{"compound": "Ca interstitial in a-Zn2SiO4", "system": "EF = (E_VBM + E_CBM)/2", "method": "HSE06 on r2SCAN geometries", "remark": "not checked against measurements; a learned potential made the glass", "charge state with the lowest formation energy [e]": 2}
{"compound": "ordered Hf0.5Zr0.5O2", "space_group": "No. 7", "system": "Sr–Y defect pair (SrHf–YHf), ordered alloy, lowest-energy configuration for each charge state", "method": "HSE06", "remark": "the pair may not be bound; its two charges lie on unlike sites or axes; not checked against measurements", "transition level ε(1-/3-) measured from the VBM [eV]": 1.48, "d(ET − EV)/dp, -1/-3 level [meV/GPa]": 10, "shift per unit pressure of the (-1/-3) trap depth measured from the conduction band edge, EC − ET [meV/GPa]": 1}